formula; symmetry; case; functional; result
K6HCl3; #160; -; r2SCAN+rVV10; volume 37 Å3/atom
W2Te3O15; #167; -; r²SCAN; calculated direct gap Eg^dir 2.82 eV
Cs2GeI4; #139; -; r2SCAN+rVV10; magnetization M 0.0 μB/atom
Cs2Ag3Cl; #150; spin-restricted; vdW-DF3-opt2; formation enthalpy -0.7 eV/atom
Li4ZnP2; #166; -; r²SCAN; magnetization M 0.0 μB/atom
PdBe5; #216; -; r²SCAN; "current spin polarisation (positive for majority spin) 0.0 %; smallest principal value of the plasma frequency tensor 3.29 eV; ħω_p (largest principal component) 3.29 eV; ρλ figure of merit 24.2 10⁻¹⁶ Ω m²; resistivity × electron MFP, best axis 24.2 10⁻¹⁶ Ω m²; resistivity–mean free path product along the least favorable axis 24.2 10⁻¹⁶ Ω m²"
NbCoP2; Pnma; -; r²SCAN; rms electron velocity at the Fermi level 3.30 10⁵ m/s
LaBiSe; #129; -; rev-vdW-DF2; volume 29 Å3/atom
TiSnO4; #35; temperature: 300; Boltzmann equation in PET-MAD, on a structure that the potential relaxed and DFT didn't; "mean LTC at room temperature (phonon Boltzmann equation, machine-learned force field) 12.87 W/(m·K); lattice thermal conductivity along the most conductive direction at room temperature from the Boltzmann transport equation with a machine-learned potential 16.04 W/(m·K); MLIP-BTE phonon thermal conductivity at room temperature, minimised over all directions 9.17 W/(m·K); MLIP-based Boltzmann-transport lattice thermal conductivity anisotropy (highest/lowest direction) at room temperature 1.75; Tr(κL)/3 of the isotope-pure crystal at room temperature from the phonon Boltzmann equation with an ML interatomic potential 13.03 W/(m·K); mean relative phonon linewidth at room temperature (BTE, machine-learning potential) 3.2 %"
ZnBe2S3; #36; -; r2SCAN's bands fitted to HSE06's (with spin-orbit coupling); bandgap of the input band structure (HSE06 with SOC) 4.72 eV
Ca2ScSbO6; R3; -; r2SCAN, for one domain at 0 K; abs(d33) 30.0 pC/N
BaAu2H2; #187; -; r²SCAN; magnetization M 0.0 μB/atom